According to r2SCAN on r2SCAN+rVV10 geometries, a surface Ir atom (bonded to O and 9 Ir, and to N of the adsorbate; 1.1 Å below the adsorbate-free surface's top heavy atom; one of 2 alike) beside adsorbed atomic N on Ir(111) slab with a p(2×2) array of O adatoms in threefold fcc positions (¼ monolayer) (at a coverage of 0.98/nm²) has a Bader effective charge of iridium in the ground state of 0.42 e and a final-state Bader charge of Ir, including the core-hole charge of 0.25 e.